single Cu interstitial in bond-switching amorphous SiO2 of ordinary density, charge state -1, E_F at midgap, averaged over the lowest-energy site of each cell
functional: HSE06 on r2SCAN geometries
remark: not checked against measurements; the glass is a bond-switching model
insertion energy relative to an isolated Cu atom: 1.38 eV

RuAl (Pm-3m), Al(i), forcing a single Ru atom off its regular site
functional: RPBE + defect scattering theory
remark: not checked against measurements; may not be converged with the cell's size; less reliable, as a host atom has left its site; may depend on the cell's size
Δρ_0/c in the dilute limit: 21.7 μΩ cm per at.%

H-terminated Si0.5Ge0.5(001)-(2×1) apart from the reaction site, pseudomorphically strained to Si (−2.0%), reaction SiHCl3(g) → SiHCl2* + Cl* (dissociative adsorption; SiHCl2 goes to the Ge atom and Cl to the Si atom) at the two atoms of one dimer (bare Si and bare Ge), periodic surface cell, 2.36 nm²
functional: rev-vdW-DF2//r2SCAN+rVV10
remark: not checked against measurements; one random arrangement of the alloy
adsorption energy before reaction (negative if bound): -0.41 eV
energy change on going from the separated reactants to the product: -1.86 eV

c-BN, P(N), neutral, defect concentration 1 × 10²⁰ cm⁻³
functional: PBEsol (partly with r2SCAN force constants) + T-matrix and Boltzmann transport
remark: the same calculation in r2SCAN missed its lab check
k_L (T = 200 K): 1070 W/(m K)
k_L (T = 400 K): 402 W/(m K)
k_L (T = 600 K): 304 W/(m K)